Computed values

* Hg3 S1 Se1 Te1 (#44): Stillinger-Weber (force field) (remark: without LO-TO splitting) highest zone-center phonon frequency 333 cm-1
* Mg3CdO4 (Imm2): HSE06 hybrid DFT calculated band gap 3.3 eV
* Al1 Cu1 Ni1 Pd1 (#119): rMS-RPBEl density of states within about 0.2 eV of the Fermi level 0.285 states/eV per atom, mean Fermi velocity 8.019 10⁵ m/s
* half-Heusler NbFeBi: DFT (PBEsol) static dielectric constant 46
* NiAs-type scandium monotelluride: RPA@r2SCAN formation energy -1.3 eV/atom
* Mg1 N1 Sc1 Y2 (#123): r2SCAN+D3(BJ)-ATM volume 21 Å³/atom
* Ca1 I4 Tl2 (#12): DFT (PBEsol) (remark: doubtful: the cell's symmetry or starting geometry may have kept it from a lower structure) mean electronic relative permittivity 4.971
* Ga5 Sb3 Se3 (#25): r2SCAN+SOC hole mass (harmonic mean over directions) 0.134 m_e
* Ge3 Si1 Ta4 Ti4 (#38), +2.4% biaxial strain in the (100) plane: DFT (PBEsol) density of states within about 0.4 eV of the Fermi level 0.629 states/eV per atom, energy relative to the unstrained cell 21.69 meV/atom, mean in-plane stress, positive in tension 8.334 GPa
* Br3 Cs1 I1 Rb3 (#38): r2SCAN meta-GGA (remark: doubtful) hole mass (harmonic mean over directions) 1.946 m_e
* Cr2 Mn1 Mo3 V6 (#65), +2.4% uniaxial strain along [010]: r2SCAN meta-GGA (remark: without LO-TO splitting) highest zone-center phonon frequency 338 cm-1
* Ta1 Ti1 Zn4 (#123): r2SCAN meta-GGA density of states within about 0.2 eV of the Fermi level 0.435 states/eV per atom, Drude plasma energy (mean over directions) 4.829 eV, Drude plasma energy (in the basal plane) 5.414 eV, Drude plasma energy (along c) 3.369 eV, resistivity times mean free path, ρλ (mean over directions) 13.15 10⁻¹⁶ Ω m², resistivity times mean free path, ρλ (in the basal plane) 10.27 10⁻¹⁶ Ω m²
* Al4 As3 In2 N3 (#156), on the lattice of Ga2Al4N3As3: r2SCAN meta-GGA mean distance to the nearest neighbour 2.080 Å, mean distance from the In site to its first shell of neighbours 2.135 Å
* Pb2ZnI6 (P-31m): rVV10 formation energy -0.9 eV/atom
* Ca2 Ga4 S1 Se7 (#6): r2SCAN meta-GGA mean electronic relative permittivity 6.077, long-wavelength refractive index (mean over directions) 2.465
* CrN2 (P63/mmc): HSE06 hybrid DFT calculated band gap 0.8 eV
* vanadium(V) sulfide (#11), +1% biaxial strain in the (001) plane: rVV10 energy relative to the unstrained cell 1.048 meV/atom, mean in-plane stress, positive in tension 0.818 GPa
* In2 N4 Zn1 Zr1 (#6): DFT (PBEsol) lowest optical phonon at the zone centre (negative if imaginary) 85.37 cm⁻¹
* Ni3Sn-type Ni3In, +4.5% biaxial strain in the (11-20) plane: HSE06 hybrid DFT net magnetic moment 0.5 μB/atom
* Ga2 Mg1 Se3 Te1 (#1): r2SCAN meta-GGA (remark: without LO-TO splitting) highest zone-center phonon frequency 278 cm-1
* Al5 Ta1 (#38): DFT-LDA density of states within about 0.2 eV of the Fermi level 0.359 states/eV per atom
* Mn2 O6 Sb1 Sc1 (#146): PET-OMat-S (machine-learned potential) (remark: not the ground state; without LO-TO splitting) highest zone-center phonon frequency 677 cm-1
* In1 N1 Zr2 (#160): DFT (PBEsol) elastic constant C13 94.78 GPa, elastic constant C33 240.7 GPa, elastic constant C44 84.97 GPa, Poisson's ratio (Hill average) 0.252, longitudinal speed of sound in a polycrystal 5.808 km/s, transverse speed of sound in a polycrystal 3.345 km/s
* SrMgSe2 (R3m): DFT (PBEsol) calculated smallest direct gap 2.090 eV
* Br1 Cs1 F2 (#166), -1.5% biaxial strain in the (0001) plane: MACE-MPA-0 (machine-learned potential) volume 25 Å³/atom
* Pb3 Te4 Zn1 (#215): HSE06 hybrid DFT hole mass (harmonic mean over directions) 0.407 m_e
* Ag2 Cr1 S4 Ti1 (#10): optB86b-vdW density of states within about 0.2 eV of the Fermi level 0.345 states/eV per atom, spin polarisation near the Fermi level -64.90 %, largest spin moment on one atom 2.617 μB
* Ag2ZnGa2 (P-3m1): MACE-MPA-0 (machine-learned potential) (remark: without LO-TO splitting) highest zone-center phonon frequency 178 cm-1
* Pt1 Te2 Ti6 (#189): PET-OMat-S (machine-learned potential) bulk modulus 119 GPa
* Hf3ZrRh2 (P4mm): DFT (PBEsol) volume 18 Å³/atom
* Ag2HgSnS4 (I-42m), -1% uniaxial strain along [001]: HISS calculated band gap 1.5 eV; vs observed: unstrained Ag2HgSnS4 (wurtzite-stannite, Pmn21): band gap 1.32 eV
* Al4 Pd2 Zn1 (#65): PET-OMat-S (machine-learned potential) bulk modulus 112 GPa